Calculated properties

Calculations on Hf on Al's site next to a vacancy of Al in theta-Al2O3 in C2/m (charge +1, spin 3/2, on the Al site with 4 O at a mean 1.77 Å and the Al site with 4 O at a mean 1.77 Å, about Cs symmetry, nucleus: O with 3 Al at 1.76 to 1.89 Å, 2.46 Å from the atom with the most spin, mean of 2 alike) with r2SCAN on HSE06 geometries (remark: the ground state is unsure) yield a ¹⁷O quadrupolar coupling constant CQ of 1.32 MHz and a ∫(ρ↑ − ρ↓) dV over the atom's Voronoi cell of 0.123 electrons. With CCSD(T)//ωB97X-D3(BJ), we obtain for dissociative electron capture by gaseous NbF5(PH3) to give NbF4(PH3)⁻ and atomic fluorine (remark: not checked against measurements; a ground state's spin is unsure) a thermochemical onset at 0 K of 4.16 eV. With r²SCAN, we obtain for an O atom (bonded to 3 Ga; 2.81 Å from the defect) at an O vacancy holding two H (charge 0; as two H on metals; the missing O was bonded to 1 Ga and 3 Zn; nearest metals Zn at 1.7 Å, Zn at 2.0 Å, Ga at 2.3 Å, Zn at 2.9 Å and Ga at 3.2 Å) in In-Ga-Zn oxide (amorphous, 1:3:2 metal atomic ratio) (remark: not checked against measurements; a learned potential made the glass; with the core hole its sign may differ) an initial-state contribution to the O 1s binding energy shift from the average over O atoms in the defect-free film of -0.08 eV and an O 1s binding energy shift without final-state effects, relative to the same atom in the absence of the defect of 0.28 eV. With r2SCAN ΔSCF on HSE06 geometries, we obtain for an O atom (bonded to 1 H at 0.97 Å and 2 Hf at 2.00 to 2.30 Å; bonded to the added H; 0.2 Å into the monoclinic HfO2 from the interface) at interstitial H (charge +1; 0.5 Å into the amorphous SiO2 from the interface) in a stack of monoclinic HfO2(001) slab supported on non-crystalline SiO2 (remark: atoms' shifts narrowly missed their lab check; one small model of the interface) an O 1s core-level shift relative to the same atom in the defect-free structure of 2.88 eV. With RPBE//rev-vdW-DF2, we obtain for Si3H8(ads) → SiH3SiH2SiH2(ads) + H(ads) on TiSi2(111) (C54 phase, Si termination, Br precoverage 8.8 nm⁻²) (A = 1.36 nm²) (remark: the layer has a lower arrangement that the search missed; the surface itself rearranges; counts from the reactant's rearranged layer; the top may be too high, as its layer is in a higher form than the reactant's; the search may have missed a lower arrangement of the layer; may include a further rebuilding of the surface; the layer is metastable) an apparent activation barrier, referenced to the gas-phase reactant of 3.39 eV. With HSE06 on r2SCAN geometries, we obtain for a metal with a share of the trapped electrons at an O vacancy (charge 0) in amorphous In-Ga-Zn oxide (In:Ga:Zn = 1:1:2) (remark: such values missed their lab check, which had only other elements; a learned potential made the glass; some sites may ionize in a larger cell; some sites aren't minima in HSE06; some sites include a lasting rearrangement of the glass) a mean magnitude of the ¹¹⁵In quadrupolar coupling constant C_Q over 17 sites where that atom is In of 275 MHz, a magnitude of the ¹¹⁵In NQCC C_Q, lowest of 17 In-occupied sites of 95 MHz, a largest absolute ¹¹⁵In quadrupole coupling constant C_Q among 17 sites where the atom is In of 458 MHz, a variability (1 SD) in the magnitude of the ¹¹⁵In QCC (C_Q) across 17 In-occupied sites of 108 MHz, an average absolute ¹¹⁵In quadrupole coupling constant C_Q for the 12 sites where In is bonded to 4 O of 283 MHz and an average absolute ¹¹⁵In quadrupole coupling constant C_Q for the 3 sites where In is bonded to 5 O of 187 MHz. With HISS, we obtain for C on Si's site next to interstitial F in 4H-SiC in P63mc (on the hexagonal site of Si, net spin 1 μB at charge 0 and 0 μB at charge -1, in a metastable form at charge -1) (remark: one charge is never the lowest (negative U); the pair isn't bound at some charges; such values missed their lab check) a vertical defect-to-conduction-band transition energy, initial charge -1 of 1.40 eV and a vertical luminescence energy for valence-band hole capture, initial defect charge -1 of 2.28 eV. With r2SCAN+rVV10, we obtain for one CH4 molecule in amorphous phase of GeSe2 (lowest-energy interstitial site of one cell, centre 3.27 Å from the nearest pristine host atom, shortest contact with the host H···Se 2.88 Å) (remark: not checked against measurements; a learned potential made the glass) a dissolution energy (referenced to the free gas, negative if favorable) of -0.23 eV and a change in zero-point energy on dissolution of 0.05 eV. With GGA-PBEsol, we obtain for the substitutionally Pb-doped Σ5 (210)[001] symmetric tilt GB in fcc Al (0 K tensile test normal to the GB at fixed cross section, one Pb solute per 0.18 nm² of GB, bicrystal model with 32 sites, 4.0 Å smallest width and 15 Å GB spacing, elongation relative to the clean bicrystal, tension positive) (remark: not fully relaxed) a normal component of stress at 24% extension of 4.3 GPa and a normal component of stress at 27% extension of 4.3 GPa. With GGA-PBEsol, we obtain for the band of the O-H stretch of weakly hydrogen-bonded OH bonded to Si (2 modes per cell) at the reacting site before the step O-HfCl3* + H2O2 → O-HfCl2(OOH)* + HCl (earlier: HfCl4 binds at O-H and loses Cl as HCl) on α-cristobalite SiO2(101) with 4.9 single silanols per nm² (1.6 nm² cell) (remark: not checked against measurements; rough, from few k-points) an IIR per cell (in-plane, x + y) of 660 km/mol. Calculations on Zr segregated to the coincidence interface between Cu(001) and TiN(001) (area per solute 0.83 nm², supercell with 13:9 surface cells, rotation angle 33.7°, in-plane strains in TiN of 1.5% and 1.5%) with r²SCAN (remark: not checked against measurements; an idealized interface, with no sites tried inside the TiN) yield a ΔE_seg^s, bulk Cu substitutional site → Cu fracture surface (negative if segregation is favored) of -0.51 eV. With B3LYP-D4/C-PCM, we obtain for the first transition state in the aqueous cleavage of the Si-O bond of SiH2(GeH3)-OH (a cluster model of SiGe) by acid hydrolysis with H3O⁺ (3 further explicit waters, etchant at 1 mol/L, associative path; at this point: Si-O forms and H transfer) an interatomic distance r(Si-O) for the bond to the departing group of 1.746 Å, a magnitude of the imaginary wavenumber of 430 cm^-1, an interatomic distance r(Si-O) for the developing bond of 2.585 Å and a ∠(incoming group···central atom–leaving group) of 173 °. With r²SCAN, we obtain for antipolar orthorhombic (Pbca) Hf0.5Zr0.5O2 co-doped with 6.25 cat.% Ge and 6.25 cat.% Ti (cell and ions relaxed to zero stress, single Hf14Zr14Ge2Ti2O64 SQS cell) (remark: not checked against measurements) a shortest pseudocubic lattice parameter of 4.988 Å, a second-longest pseudocubic lattice parameter of 5.055 Å and a longest edge of the pseudocubic cell of 5.209 Å. With a mean-field microkinetic model on RPBE//rev-vdW-DF2 (worse than guessing on published processes), we obtain for ruthenium thermal ALD on the Ru(10-15) surface by alternating Ru(Me-amd)2(CO)2 and HCOOH pulses (doses: 10 Pa for 2 s then 100 Pa for 10 s, with 5 s purges, Me-amd: N,N'-dimethylacetamidinate) (remark: this model missed its lab check; every site acts as a step edge in the model; the precursor already loosens a ligand as it lands; the model has no sink for the precursor's carbon, so any that stays limits growth; self-limited growth; growth that counts as self-limited may still rise with the dose) a net areal density of Ru atoms added per cycle at 200 °C of 8.5 atoms/nm². Calculations on the reaction AlH3(N(CH3)3)* → AlH2(N(CH3)3)* + H* on Al/Ir-terminated IrAl(110) precovered with 9.8 F per nm² (A = 1.02 nm²) with RPBE//rev-vdW-DF2 (remark: the surface itself rearranges; a bond is so stretched that an adsorbate may be little more than its pieces; the layer rearranges into a lower form than its reference; it may split as it lands; the layer has a lower arrangement that the search missed; counts from the reactant's rearranged layer; the top may be too high, as its layer is in a higher form than the reactant's; the search may have missed a lower arrangement of the layer; may include a further rebuilding of the surface) yield an energy barrier for the surface reaction from the adsorbed initial state of 0.39 eV. With r2SCAN molecular dynamics, we obtain for one impact of a neutral 25 eV Ar atom on bromine-terminated silicon (100) in the 2×1 reconstruction (one Br at each end of every dimer) (perpendicular incidence, impact site 0.1 Å from the centre of the largest hollow among the top atoms, path missing Si (1.2 Å below the top) by 1.90 Å and Si (2.5 Å below the top) by 0.15 Å, slab temperature 0 K, depth origin at the host's highest atom, increasing downward) (remark: the slab is thin for this impact; one trajectory, not a mean) a depth of the projectile at t = 568 fs of 3.24 Å.